RPBE//r2SCAN+rVV10 predicts that the reaction C2H4(g) → C2H4* (addition to dangling bonds; one C atom bonds to each site) at neighbouring atoms of two dimers in one row (bare Ge and bare Ge) on clean Ge(001)-2×1 (2.56 nm² cell) (remark: not checked against measurements) has an adsorption energy before reaction (negative if bound) of -0.06 eV and a reaction energy (from the separated reactants to the product) of -0.38 eV.
HSE06-D3(BJ)//r2SCAN+rVV10 predicts that the reaction SiCl2(g) + H* → SiHCl2* (insertion in a surface bond) at a surface Si atom on Si(001)-(2×1):H with a single Ge atom directly beneath the reaction site (2.36 nm² surface cell) (remark: not checked against measurements) has an adsorption energy before reaction (negative if bound) of -0.93 eV and a reaction energy (from the separated reactants to the product) of -2.15 eV.